| formula | case | theory | remark | segregation energy, E_seg, with respect to the most stable bulk site in Ru (negative for attraction) [eV] |
|---|---|---|---|---|
| Ga diffusing along the (101̄2)[12̄10] STGB of hcp Ru | - | DFT (PBEsol) | the same calculation in r2SCAN missed its lab check | -0.66 |
| Mn diffusion along the coincidence interface of Ru(0001) with β-Si3N4(0001) | matched at 25:3 surface cells, rotated by 30°, Si3N4 strained by 2.6% and 2.6% | DFT (PBEsol) | the same calculation in r2SCAN missed its lab check; an idealized interface | -0.35 |